Simulation summary

crystal	space group	case	functional	remark	result	experimental value
brookite TiO2 with 4 Al for Ti and 2 O vacancies in 16 formula units	-	most stable configuration found, cell and ions fully relaxed, P-1 symmetry	HSE06 on r²SCAN+rVV10 geometries	not checked against measurements; the brookite cell's phonons weren't tested	computed band gap E_g 4.2 eV	-
perovskite-type LaScO₃	-	(001) epitaxial film at a biaxial misfit strain of -3%, P21/m phase	DFT-LDA	not checked against measurements	computed band gap E_g 3.9 eV	-
(B, H) co-doped anatase TiO₂ (1 B_Ti + 1 H_i in 8 f.u.)	-	lowest-energy config. found, stress σ = 0, s.g. P1	DD-PBE0 on r²SCAN+rVV10 geometries	not checked against measurements	computed band gap E_g 3.6 eV	-
8-formula-unit CaTiO₃ perovskite supercell with 1 La substituted for Ca and 1 Al for Ti	-	one special quasirandom structure, stress-free, space group P1	DD-PBE0 on r²SCAN+rVV10 geometries	not checked against measurements	computed band gap E_g 3.8 eV	-
polar orthorhombic (Pca21) Hf0.5Zr0.5O2 with Y on 12.5% of the cation sites and compensating vacancies on 3.12% of the O sites	-	stress-free, one quasi-random Hf14Zr14Y4O62 cell	DFT-LDA	not checked against measurements	computed band gap E_g (counting any defect levels) 3.7 eV	-
polar o-Hf₀.₅Zr₀.₅O₂ with 12.5% of the cations replaced by Ce	-	stress-free, Hf₁₄Zr₁₄Ce₄O₆₄ SQS supercell, one configuration	HSE06 on r²SCAN+rVV10 geometries	not checked against measurements	computed band gap E_g (counting any defect levels) 3.9 eV	-
polar orthorhombic (Pca21) Hf0.5Zr0.5O2 with La on 6.25% of the cation sites, Si on 3.12% of the cation sites and compensating vacancies on 1.56% of the O sites	-	stress-free, one quasi-random Zr15Hf14La2SiO63 cell, uniform polarization reversal with oxygen crossing the cation planes, through Pbcm	HSE06 on r²SCAN+rVV10 geometries	includes an atom's hop to another site	computed band gap E_g (at the transition state) 5.3 eV	-
rock salt AlN with Zn on 25% of the cation sites and Ta on 12.5% of the cation sites	-	stress-free, one quasi-random Al30Zn12Ta6N48 cell	HSE06 on r²SCAN+rVV10 geometries	this method missed its lab check	computed band gap E_g (counting any defect levels) 2.0 eV	-
polar orthorhombic (Pca21) Hf₀.₅Zr₀.₅O₂ with Nb on 12.5% of the cation sites and N on 6.25% of the anion sites	-	cell relaxed to zero stress, single Hf₁₄Zr₁₄Nb₄O₆₀N₄ SQS, all units switched together through Pbcm, oxygen penetrating the cation planes	HSE06 on r²SCAN+rVV10 geometries	-	computed band gap E_g (at the transition state) 4.0 eV	-
O-deficient, Be-doped monoclinic HfO₂ (P21/c), 3.12% of cation sites holding Be and 1.56% of O sites empty for charge neutrality	-	stress-free, Hf₃₁BeO₆₃ SQS supercell, one configuration	HSE	not checked against measurements	computed band gap E_g (counting any defect levels) 5.5 eV	-
layered hexagonal (held flat) GaN with La on 33.3% of the cation sites	-	stress-free, one quasi-random Ga32La16N48 cell	r²SCAN	the same calculation in HSE06 missed its lab check	computed band gap E_g (counting any defect levels) 1.3 eV	-
wurtzite Al₀.₆₇Sc₀.₃₃N doped with 8.33% Y on the cation sites	-	(0001) film, equibiaxial strain +2%, one SQS realization (Al₂₈Sc₁₆Y₄N₄₈), lowest unconstrained path found for polarization switching in 48 f.u.	HSE06 on r²SCAN+rVV10 geometries	-	computed band gap E_g (at the transition state) 3.2 eV	-
Pca2_1 HfO₂:(La,Ge) with 12.5% La and 6.25% Ge on the cation sublattice and 3.12% charge-compensating V_O on the O sublattice	-	stress-free, Hf₂₆La₄Ge₂O₆₂ SQS supercell, one configuration	HSE	not checked against measurements; the polar phase is strongly distorted	computed band gap E_g (counting any defect levels) 5.4 eV	-
polar orthorhombic (Pca21) ZrO2 with Ge on 6.25% of the cation sites	-	(001) film at +1% biaxial strain, one quasi-random Zr30Ge2O64 cell	GGA-PBEsol	not checked against measurements	computed band gap E_g (counting any defect levels) 3.7 eV	-
polar orthorhombic (Pca21) ZrO₂ with Sc on 3.12% of the cation sites and F on 1.56% of the anion sites	-	stress-free, Zr₃₁ScO₆₃F SQS supercell, one configuration	HSE06 on r²SCAN+rVV10 geometries	not checked against measurements	computed band gap E_g (counting any defect levels) 5.5 eV	-
polar orthorhombic (Pca21) ZrO2	-	(001) film at -1% biaxial strain	GGA-PBEsol	not checked against measurements	computed band gap E_g 3.9 eV	-
m-phase ZrO₂ (P21/c) with a titanium content of 6.25% of all cations	-	stress-free, Zr₃₀Ti₂O₆₄ SQS supercell, one configuration	HSE	not checked against measurements	computed band gap E_g (counting any defect levels) 4.8 eV	-
P21/c-phase ZrO₂ with 12.5% Ge on cation sites, the dopants filling adjacent cation planes in turn, with the plane normal along the polar phase's b axis	-	σ = 0, Zr₂₈Ge₄O₆₄ supercell	r²SCAN+rVV10	not checked against measurements; the monoclinic phase is strongly distorted	computed band gap E_g (counting any defect levels) 4.3 eV	-
perovskite-type SrTiO₃	-	-0.5% biaxially strained (110) film, Cm structure	DD-PBE0 on r²SCAN+rVV10 geometries	not checked against measurements; its symmetry isn't settled	computed band gap E_g 3.4 eV	-
(Ga, Ta) co-doped rutile TiO₂ with 3 Ga and 3 Ta on Ti sites in 8 formula units	-	one quasi-random cell, stress-free, space group Imm2	DD-PBE0 on r²SCAN+rVV10 geometries	not checked against measurements	computed band gap E_g 3.9 eV	-
rock-salt barium oxide	Fm-3m	-	GGA-PBEsol	this method missed its lab check	computed band gap E_g 1.8 eV	band gap = 4.0 eV (rocksalt)
polar orthorhombic (Pca21) Hf₀.₅Zr₀.₅O₂ with Ca on 6.25% of the cation sites and compensating vacancies on 3.12% of the O sites	-	(001) film, biaxial strain ε = -2%, one quasi-random cation arrangement in a Hf₁₅Zr₁₅Ca₂O₆₂ cell	r²SCAN+rVV10	not checked against measurements	computed band gap E_g (counting any defect levels) 4.0 eV	-
antipolar orthorhombic (Pbca) ZrO2 with Sc on 12.5% of the cation sites and F on 6.25% of the anion sites	-	stress-free, one quasi-random Zr28Sc4O60F4 cell	r²SCAN+rVV10	not checked against measurements	computed band gap E_g (counting any defect levels) 4.4 eV	-
antipolar orthorhombic (Pbca) HfO2 with Mg on 3.12% of the cation sites and compensating vacancies on 1.56% of the O sites	-	clamped to the polar phase's (111) plane at -1% biaxial strain, in its own lowest orientation, one quasi-random Hf31MgO63 cell	GGA-PBEsol	not checked against measurements	computed band gap E_g (counting any defect levels) 3.9 eV	-